Calculated properties

We ran transition-state theory on optB88-vdW//r²SCAN+rVV10 on bis(ethylcyclopentadienyl)ruthenium adsorbed on a full inhibitor layer of diethyl sulfide (bound by Et2S → C2H5S* + C2H5*; 2.2 per nm²) on bare TiN(100) (1.78 nm² cell, gas at 10 Pa) (remark: not checked against measurements; with estimated vibrations) and found that its log10 of the equilibrium fractional coverage by the intact molecule, ignoring reactions (250 °C) is -4.8.
When MoO2Cl2 adsorbed on a full inhibitor layer of benzenethiol (bound by PhSH → C6H5S* + ½ H2; 2.0 per nm²) on Mo (110), bare (10 Pa gas pressure, 1.54 nm² cell) is calculated with transition-state theory on rev-vdW-DF2//r²SCAN+rVV10 (remark: not checked against measurements; the inhibitors move aside, over an unknown barrier; with estimated vibrations), the log10 of the equilibrium fractional coverage by the intact molecule, ignoring reactions (400 °C) is -0.4.
When RuO4 adsorbed on a full inhibitor layer of octylphosphonic acid (bound by OctPO3H2 → PC8H18O3* + ½ H2; 5.7 per nm²) on Ru (0001), bare (10 Pa gas pressure, 1.57 nm² cell) is calculated with transition-state theory on rev-vdW-DF2//r²SCAN+rVV10 (remark: not checked against measurements; with estimated vibrations), the log10 of the equilibrium fractional coverage by the intact molecule, ignoring reactions (250 °C) is -4.4.
When HfCl4 adsorbed on a full inhibitor layer of 1,2,4-triazole (bound by triazole + OH* → C2H2N3* + H2O; 4.2 per nm²) on amorphous HfO2 surface bearing 6.7 OH groups per nm² (10 Pa gas pressure, 1.19 nm² cell) is calculated with transition-state theory on r²SCAN+rVV10 (remark: not checked against measurements; one patch of a glass that a learned potential made; with estimated vibrations), the log10 of the equilibrium fractional coverage by the intact molecule, ignoring reactions (250 °C) is -0.8.
When (cyclopentadienyl)tris(dimethylamido)hafnium adsorbed on a full inhibitor layer of isopropanol (bound by iPrOH → C3H7O* + ½ H2; 3.4 per nm²) on Cu (111), bare (10 Pa gas pressure, 1.48 nm² cell) is calculated with transition-state theory on rev-vdW-DF2//r²SCAN+rVV10 (remark: not checked against measurements; with estimated vibrations), the log10 of the equilibrium fractional coverage by the intact molecule, ignoring reactions (250 °C) is -10.5.
When HfCl4 adsorbed on a full inhibitor layer of aniline (bound by aniline → C6H6N* + ½ H2; 3.4 per nm²), less one molecule per cell, on bare WC(0001), ending in W (0.88 nm² cell, gas at 10 Pa) is calculated with transition-state theory on optB88-vdW//r²SCAN+rVV10 (remark: not checked against measurements; the layer has a lower form; with estimated vibrations), the log10 of the equilibrium fractional coverage by the intact molecule, ignoring reactions (250 °C) is 0.0.
When tris(tert-butoxy)(hydroxy)silane adsorbed on a full inhibitor layer of butanethiol (bound by BuSH → C4H9S* + ½ H2; 6.1 per nm²) on W (110), bare (10 Pa gas pressure, 1.48 nm² cell) is calculated with transition-state theory on r²SCAN+rVV10 (remark: not checked against measurements; with estimated vibrations), the log10 of the equilibrium fractional coverage by the intact molecule, ignoring reactions (250 °C) is -10.5.
We ran transition-state theory on optB88-vdW//r²SCAN+rVV10 on MoCl5 adsorbed on a full inhibitor layer of aniline (bound by aniline → aniline*; 0.9 per nm²) on amorphous Al2O3 with 7.2 F per nm² (1.11 nm² cell, gas at 10 Pa) (remark: not checked against measurements; one patch of a glass that a learned potential made; the slab has a lower form; with estimated vibrations) and found that its log10 of the equilibrium fractional coverage by the intact molecule, ignoring reactions (400 °C) is -7.1.
When bis(ethylcyclopentadienyl)ruthenium adsorbed on a full inhibitor layer of aniline (bound by aniline + OH* → C6H6N* + H2O; 4.3 per nm²) on amorphous InGaZnO4 surface bearing 6.9 OH groups per nm² (10 Pa gas pressure, 1.16 nm² cell) is calculated with transition-state theory on r²SCAN+rVV10 (remark: not checked against measurements; one patch of a glass that a learned potential made; the slab has a lower form; with estimated vibrations), the log10 of the equilibrium fractional coverage by the intact molecule, ignoring reactions (250 °C) is -7.8.
We ran transition-state theory on r²SCAN+rVV10 on tetrakis(dimethylamido)hafnium adsorbed on a full inhibitor layer of (dimethylamino)dimethyl(octyl)silane (bound by SiMe2(nOct)(NMe2) + H* → SiC10H23* + C2H7N; 2.8 per nm²) on amorphous SiO2 surface bearing 4.1 OH groups per nm² (10 Pa gas pressure, 1.45 nm² cell) (remark: not checked against measurements; one patch of a glass that a learned potential made; the slab has a lower form; with estimated vibrations) and found that its log10 of the equilibrium fractional coverage by the intact molecule, ignoring reactions (250 °C) is -6.2.
When MoCl5 adsorbed on a full inhibitor layer of ethanol (bound by EtOH + OH* → C2H5O* + H2O; 3.4 per nm²) on amorphous WO3 with 4.1 OH/nm² (model of the native oxide on W) (10 Pa gas pressure, 1.46 nm² cell) is calculated with transition-state theory on HSE06-D3(BJ)//r²SCAN+rVV10 (remark: not checked against measurements; one patch of a glass that a learned potential made; with estimated vibrations), the log10 of the equilibrium fractional coverage by the intact molecule, ignoring reactions (400 °C) is -5.6.
We ran transition-state theory on ωB97M-V//r²SCAN+rVV10 on H2 adsorbed on amorphous Ta2O5 with 4.7 OH per nm², carrying the product of Ru(chd)(CO)3 → Ru(chd)(CO)2* + CO (1.27 nm² cell, gas at 10 Pa) (remark: not checked against measurements; one patch of a glass that a learned potential made; the precursor's own reaction is doubtful; the slab has a lower form) and found that its log10 of the equilibrium fractional coverage by the intact molecule, ignoring reactions (250 °C) is -7.3.
We ran transition-state theory on ωB97M-V//r²SCAN+rVV10 on H2 adsorbed on amorphous Si3N4 with 4.3 NH2 and 4.3 NH per nm², carrying the product of N-H* + Ru(acac)2(CO)2 → N-Ru(acac)(CO)2* + Hacac (10 Pa gas pressure, 2.33 nm² cell) (remark: not checked against measurements; one patch of a glass that a learned potential made; the precursor's own reaction is doubtful; the slab has a lower form) and found that its log10 of the equilibrium fractional coverage by the intact molecule, ignoring reactions (250 °C) is -5.2.
When (cyclopentadienyl)tris(dimethylamido)hafnium adsorbed on Si(100)-(2×1), with one OH and one H on each dimer, and every OH on the same side of the row (1.18 nm² cell, gas at 10 Pa) is calculated with transition-state theory on optB88-vdW//r²SCAN+rVV10 (remark: not checked against measurements), the log10 of the equilibrium fractional coverage by the intact molecule, ignoring reactions (250 °C) is -6.5.
We ran transition-state theory on rev-vdW-DF2//r²SCAN+rVV10 on H2O adsorbed on a full inhibitor layer of acetic acid (bound by AcOH → C2H3O2* + ½ H2; 7.2 per nm²) on Pt (111), bare (10 Pa gas pressure, 1.67 nm² cell) (remark: r2SCAN+rVV10 missed its lab check on layers' densities and losses; includes a rearrangement of the surface) and found that its log10 of the equilibrium fractional coverage by the intact molecule, ignoring reactions (250 °C) is -7.4.
When B2H6 adsorbed on Si0.5Ge0.5(100)(2×1) at 1 ML H coverage (one H on each dimer atom) (10 Pa gas pressure, 1.22 nm² cell) is calculated with transition-state theory on ωB97M-V//r²SCAN+rVV10 (remark: not checked against measurements; one random arrangement of the alloy), the log10 of the equilibrium fractional coverage by the intact molecule, ignoring reactions (250 °C) is -8.1.
When tetrakis(dimethylamido)zirconium adsorbed on a full inhibitor layer of butanethiol (bound by BuSH + OH* → C4H9S* + H2O; 3.0 per nm²) on hydroxylated ZrO2(-111) in the monoclinic phase, with 4.5 bridging OH/nm² (10 Pa gas pressure, 1.33 nm² cell) is calculated with transition-state theory on r²SCAN+rVV10 (remark: not checked against measurements; with estimated vibrations), the log10 of the equilibrium fractional coverage by the intact molecule, ignoring reactions (250 °C) is -12.4.
When MoCl5 adsorbed on a full inhibitor layer of butylphosphonic acid (bound by BuPO3H2 + OH* → PC4H10O3* + H2O; 3.4 per nm²) on Mo native oxide, modeled as a-MoO3 with 4.1 OH/nm² (10 Pa gas pressure, 1.46 nm² cell) is calculated with transition-state theory on rev-vdW-DF2//r²SCAN+rVV10 (remark: not checked against measurements; one patch of a glass that a learned potential made; with estimated vibrations), the log10 of the equilibrium fractional coverage by the intact molecule, ignoring reactions (400 °C) is -7.0.
When HfCl4 adsorbed on Ge(100) (2×1) reconstructed surface with every dimer atom capped by one H (10 Pa gas pressure, 1.28 nm² cell) is calculated with transition-state theory on r²SCAN+rVV10 (remark: not checked against measurements), the log10 of the equilibrium fractional coverage by the intact molecule, ignoring reactions (250 °C) is -7.8.
When bis(ethylcyclopentadienyl)ruthenium adsorbed on a full inhibitor layer of butanethiol (bound by BuSH + OH* → C4H9S* + H2O; 3.8 per nm²), less one molecule per cell, on amorphous-like RuO2 layer on Ru(0001) with 3.8 surface OH per nm² (modelling Ru's native oxide) (10 Pa gas pressure, 1.57 nm² cell) is calculated with transition-state theory on r²SCAN+rVV10 (remark: not checked against measurements; its electronic state is in doubt; one patch of a glass that a learned potential made; the reference layer relaxed to a lower form; with estimated vibrations), the log10 of the equilibrium fractional coverage by the intact molecule, ignoring reactions (250 °C) is -6.4.
When MoCl5 adsorbed on hydroxylated hexagonal La2O3(0001) (10.0 OH/nm²) (10 Pa gas pressure, 1.20 nm² cell) is calculated with transition-state theory on ωB97M-V//r²SCAN+rVV10 (remark: not checked against measurements; includes a rearrangement of the surface; the slab has a lower form; the surface has many forms, and lower ones may exist), the log10 of the equilibrium fractional coverage by the intact molecule, ignoring reactions (250 °C) is 0.0.